First-principles data

[transition-state theory on rev-vdW-DF2//r²SCAN+rVV10] (101) surface of α-cristobalite SiO2 with 4.9 Q³ silanols per nm², reaction O-SiHCl2* + OH → O-SiCl2* + H2O (hydrogen abstraction by a radical; following O-H* + SiHCl3 → O-SiHCl2* + HCl; the grafted Si is bonded to one O of the surface), cell area 1.63 nm² (remark: not checked against measurements; a higher saddle may lie on the way; depends by tenths of an eV on whether the radical is hydrogen-bonded; depends on whether the radical takes a hydrogen bond; the saddle covers only a later part of the step): log10 of the rate constant of crossing the barrier in s⁻¹ from the start of the path at 100 °C = -1.4, log10 of the rate constant of crossing the barrier in s⁻¹ from the start of the path at 200 °C = 1.4, log10 of the rate constant of crossing the barrier in s⁻¹ from the start of the path at 300 °C = 3.2, log10 of the rate constant of crossing the barrier in s⁻¹ from the start of the path at 400 °C = 4.4